Within r2SCAN+rVV10, TaCuAg2Te4 [P-42m] is found to have a density of 6.76 g/cm³, an energy above competing phases of -4 meV/atom and a cohesive energy of 3.82 eV/atom.
palladinite (PdO) was studied in DFT (r2SCAN), where its density equals 8.13 g/cm³, its energy above competing phases equals -128 meV/atom and its cohesive energy equals 4.06 eV/atom. In the lab, PdO (P42/mmc) shows a density of 8.31 g/cm³ and a cohesive energy of 741 kJ/mol (heats of formation).
Within r2SCAN+U, VCs2F6 [Cmcm] is found to have a density of 4.35 g/cm³ and an energy above competing phases of -38 meV/atom.
Within r2SCAN+rVV10, Sn2Al2Ca2O9 [Pbcn] is found to have a density of 4.68 g/cm³, an energy above competing phases of -6 meV/atom and a cohesive energy of 5.81 eV/atom.
BiMg2N [Imma] was studied in r2SCAN+rVV10, where its density equals 6.21 g/cm³, its energy above competing phases equals 185 meV/atom, its cohesive energy equals 3.24 eV/atom and its states at Fermi level equals 0.03 per eV per atom.
CuIn3P2S2 [P-4m2] was studied in r2SCAN+rVV10, where its density equals 4.78 g/cm³, its energy above competing phases equals 15 meV/atom and its cohesive energy equals 3.64 eV/atom.
Within r2SCAN+rVV10, ZnCd2Hg2Se5 [C2] is found to have a density of 6.61 g/cm³, an energy above competing phases of 16 meV/atom and a cohesive energy of 2.48 eV/atom.
Within DFT (PBEsol), zeta-Fe2N-type W2C is found to have a density of 17.09 g/cm³, an energy above competing phases of 66 meV/atom and a states at Fermi level of 0.47 per eV per atom. Experimentally, W2C (phase not stated) has a density of 17.15 g/cm³ (given as specific gravity).
Li2CoC2O6 [Fdd2] was studied in DFT (r2SCAN), where its density equals 2.71 g/cm³, its energy above competing phases equals 39 meV/atom and its cohesive energy equals 5.34 eV/atom.
TiO(SO4)·H2O [P2_12_12_1] was studied in r2SCAN+rVV10, where its density equals 2.81 g/cm³, its energy above competing phases equals -8 meV/atom and its cohesive energy equals 4.90 eV/atom. As measured, it has a density of 2.71 g/cm³ (orthorhombic).
TaGe2 [P6222] was studied in DFT (r2SCAN), where its density equals 11.26 g/cm³, its energy above competing phases equals 26 meV/atom, its cohesive energy equals 5.44 eV/atom and its states at Fermi level equals 0.39 per eV per atom. As measured, it has a density of 11.392 g/cm³ (CrSi2 type, X-ray density).
TeS2 [R-3m] was studied in r2SCAN+rVV10, where its density equals 4.25 g/cm³, its energy above competing phases equals 89 meV/atom and its cohesive energy equals 2.80 eV/atom.
Within r2SCAN+U+rVV10, NiO [Fm-3m] is found to have a density of 6.84 g/cm³ and an energy above competing phases of -96 meV/atom. In the lab, it shows a density of 6.67 g/cm³ (slightly nickel-deficient).
Within r2SCAN+rVV10, SeOF9As [Pnma] is found to have a density of 3.55 g/cm³, an energy above competing phases of 140 meV/atom and a cohesive energy of 3.18 eV/atom.
Within DFT (r2SCAN), MnP-type RhSi is found to have a density of 7.96 g/cm³, an energy above competing phases of -49 meV/atom, a cohesive energy of 5.89 eV/atom and a states at Fermi level of 0.27 per eV per atom. As measured, it has a density of 8.071 g/cm³ (MnP type, X-ray density).
Within DFT (r2SCAN), Sn2Ti6N [P-3m1] is found to have a density of 6.15 g/cm³, an energy above competing phases of -16 meV/atom, a cohesive energy of 5.15 eV/atom and a states at Fermi level of 0.66 per eV per atom.
Within DFT (r2SCAN), InMg2SbN4 [Pmn2_1] is found to have a density of 5.09 g/cm³, an energy above competing phases of 7 meV/atom and a cohesive energy of 3.89 eV/atom.
monoclinic double perovskite MoCaSr2O6 was studied in DFT (r2SCAN), where its density equals 4.90 g/cm³, its energy above competing phases equals -21 meV/atom and its cohesive energy equals 5.77 eV/atom.
ScTe [Fm-3m] was studied in DFT (r2SCAN), where its density equals 5.62 g/cm³, its cohesive energy equals 4.40 eV/atom and its states at Fermi level equals 0.748 per eV per atom. Experiment gives ScTe (hexagonal, P63/mmc) a density of 5.65 g/cm³ (298 K).
Sc2WO6 [P42/mnm] was studied in DFT (r2SCAN), where its density equals 5.82 g/cm³, its energy above competing phases equals 9 meV/atom and its cohesive energy equals 6.87 eV/atom.
V5Cs2O13 [I4mm] was studied in r2SCAN+U, where its density equals 3.38 g/cm³ and its energy above competing phases equals -2 meV/atom. As measured, V5Cs2O13 (I4mm) has a density of 3.39 g/cm³ (tetragonal).
Ni2PdP [I-4] was studied in DFT (r2SCAN), where its density equals 8.97 g/cm³, its energy above competing phases equals 46 meV/atom, its cohesive energy equals 4.64 eV/atom and its states at Fermi level equals 0.44 per eV per atom.
Within DFT (r2SCAN), YbAs [Fm-3m] is found to have a density of 8.54 g/cm³, an energy above competing phases of -53 meV/atom, a cohesive energy of 3.85 eV/atom and a states at Fermi level of 2.26 per eV per atom. Experiment gives YbAs (Fm-3m) a density of 8520 kg/m³ (NaCl structure, single crystal, X-ray lattice constants).
Within DFT (r2SCAN), VSnCu12As2S16 [I-42m] is found to have a density of 4.53 g/cm³, an energy above competing phases of 44 meV/atom, a cohesive energy of 3.76 eV/atom and a states at Fermi level of 0.36 per eV per atom.
Within DFT (r2SCAN), Sc3CuO [Cmcm] is found to have a density of 4.44 g/cm³, an energy above competing phases of 60 meV/atom, a cohesive energy of 5.18 eV/atom and a states at Fermi level of 0.93 per eV per atom.
Within DFT (r2SCAN), MnZnGe [P4/nmm] is found to have a density of 6.77 g/cm³, an energy above competing phases of 38 meV/atom, a cohesive energy of 2.93 eV/atom and a states at Fermi level of 0.40 per eV per atom.
In5Mg7 [P4/mmm] was studied in DFT (r2SCAN), where its density equals 4.56 g/cm³, its energy above competing phases equals 11 meV/atom, its cohesive energy equals 2.12 eV/atom and its states at Fermi level equals 0.38 per eV per atom.
Cr10SrO15 [Cmce] was studied in DFT (r2SCAN), where its density equals 5.23 g/cm³, its energy above competing phases equals 61 meV/atom, its cohesive energy equals 5.43 eV/atom and its states at Fermi level equals 0.29 per eV per atom.
tetragonal Cr2CuO4 [I4_1/amd] was studied in hybrid DFT (HSE06), where its density equals 5.38 g/cm³. When it is measured, the density is 5.4 g/cm³ (tetragonal, 298 K).
Al5Zn2Ag4La2Ca [Immm] was studied in DFT (r2SCAN), where its density equals 5.82 g/cm³, its cohesive energy equals 3.37 eV/atom and its states at Fermi level equals 0.332 per eV per atom.
rock-salt ZnO was studied in DFT (r2SCAN), where its density equals 6.95 g/cm³ and its cohesive energy equals 3.69 eV/atom. Experiment gives ZnO (Fm-3m) a density of 6.91 g/cm³ (rock salt). Experiment gives ZnO (P63mc) a cohesive energy of 3.78 eV per atom (heats of formation).
Within r2SCAN+U, Co2Cs3F9 [C2/c] is found to have a density of 4.52 g/cm³ and an energy above competing phases of 10 meV/atom.